| compound | symmetry | system | functional | work function [eV] |
|---|---|---|---|---|
| BaFe2Al9(11-20) surface | P6/mmm, #191 | terminated by 2 Al, with 2 Al and BaFe2Al3 beneath | r2SCAN | 4.01 |